First-principles data

compound & space group & system & theory & substitutional energy [eV] \\
\hline
Na3SbO3 & I-43m & point defect P_O, sublattice concentration 1/12 & MACE-MPA-0+D3(BJ) (machine-learned potential) & 5.40 \\